First-principles data

| Compound | Symmetry | Functional | Theoretical smallest direct gap [eV] |
|---|---|---|---|
| Sc2InGaS6 | #8 | DFT (LDA) | 1.520 |